DD-r2SCANH gives zirconium molybdate (ZrMo2O8) (space group P-3m1) a computed band gap of 5.9 eV.